## titanium palladium germanide TiPdGe [No. 187]
RPA@r2SCAN results
ΔE_f: -0.66 eV per atom

## SiP2O6F2 [No. 147], +1.5% (0001) biaxial strain, out-of-plane dimension fixed
PBE0 results
calculated bandgap: 9.16 eV

## eriochalcite (H4CuO2Cl2), at 2.5 GPa
LDA+U results
magnetic moment: 0.11 Bohr magnetons per atom

## orthorhombic perovskite yttrium scandate, uniaxially strained by +1.5% along [100]
HSE06 hybrid DFT results
calculated smallest direct gap: 6.257 eV
median of the energy distribution of optical transitions: 10.20 eV

## Ti4AuAl3 [P4/mmm]
SCAN+rVV10 results
remark: doubtful: it includes the strain energy of another functional's geometry
ΔE_f: -0.49 eV per atom

## Cd2Ag3PO6 [No. 12]
r2SCAN-L results
m_e*: 0.33 mₑ

## PbGe5Se8 [No. 12]
HSE06 hybrid DFT results
remark: doubtful: it includes the strain energy of another functional's geometry
ΔE_f: -0.15 eV per atom

## D022 niobium trialuminide, [100]–[001] shear strain: +0.75%
r2SCAN meta-GGA results
calculated bandgap: 0.00 eV
measured: unstrained NbAl3 (tI8 (Al3Ti type), I4/mmm): band gap 0 eV (a metal, no gap)

## NbTl2O3F [No. 107], uniaxially strained by -1.5% along [100]
DFT (PBEsol) results
remark: doubtful
harmonic mean of the directional hole effective masses: 0.833 mₑ

## rubidium copper carbide RbCuC2 [No. 131]
DFT (PBEsol) results
stiffness matrix element C33: 17.12 GPa
stiffness matrix element C44: 2.88 GPa
Poisson's ratio (Voigt–Reuss–Hill average): 0.300

## strontium manganese rhenium oxide Sr2MnReO6 [No. 225], at 16 GPa
r2SCAN meta-GGA results
remark: doubtful
magnetic moment: 0.09 Bohr magnetons per atom
measured: Sr2MnReO6 (double perovskite, P21/c) at ambient pressure: saturation moment per atom 0.28 μB (4.2 K, at 5 T)

## NbRh2 [Fd-3m]
PET-OMat-S (machine-learned potential) results
G_VRH: 111.4 GPa
Hill Young's modulus E_H: 287.2 GPa
stiffness matrix element C11: 348.4 GPa
stiffness matrix element C12: 165.1 GPa
stiffness matrix element C44: 127.0 GPa
Poisson's ratio (Voigt–Reuss–Hill average): 0.288

## ScHOSe [P21/m]
MS2 results
volume: 14.4 Å3/atom

## InScN2 [P3m1]
DFT (PBEsol) results
calculated bandgap: 0.74 eV

## Cd6S2Se3Te [No. 6]
DFT (PBEsol) results
harmonic mean of the directional hole effective masses: 0.165 mₑ

## NbS2 (niobium disulfide) [No. 205]
rVV10 results
ΔE_f: -0.81 eV per atom
measured: NbS2 (phase not stated): formation enthalpy -356 kJ/mol, or -1.23 eV/atom (298.15 K)

## magnesium zirconium sulfide MgZrS2 [No. 194]
MACE-MPA-0+D3(BJ) (machine-learned potential) results
remark: without LO-TO splitting
maximum zone-center phonon frequency (no LO-TO splitting): 327 cm⁻¹

## In3AlP2Bi2 [No. 1]
SevenNet-0 (machine-learned potential) results
G_VRH: 12.00 GPa
Hill Young's modulus E_H: 32.74 GPa
Poisson's ratio (Voigt–Reuss–Hill average): 0.364
speed of sound (longitudinal, polycrystalline): 3.135 km/s
shear sound speed (polycrystalline): 1.448 km/s
θ_D^el: 154.8 K

## PbH3Cl [No. 36]
PET-OMat-S+D3(BJ) (machine-learned potential) results
K_0: 11 GPa

## CdO [Fm-3m], +1% biaxial strain in the (001) plane
DFT-LDA results
DOS within ~0.2 eV of E_F: 0.207 states/eV per atom
Fermi-surface average of v_F: 2.329 10⁵ m/s
E_strained − E_unstrained: 1.780 meV/atom
⟨σ_∥⟩ (tension positive): 2.181 GPa

## α-ferric oxide, [11-20]–[0001] shear strain: +2.25%
HSE06 hybrid DFT results
magnetic moment: 2.00 Bohr magnetons per atom
measured: unstrained Fe2O3 (α (hematite), R-3c): saturation moment per atom 0.002 μB (in a saturating field, along perpendicular to [111], weak ferromagnetic moment of canted antiferromagnet)

## PbLiNaK2O4 [No. 8]
r2SCAN meta-GGA results
m_e*: 0.44 mₑ

## Nb2AuCuAg4Te8 [No. 119]
DFT (PBEsol) results
volume: 29.7 Å3/atom

## potassium indium iodide KInI3 [No. 148]
DFT-LDA results
K_0: 18 GPa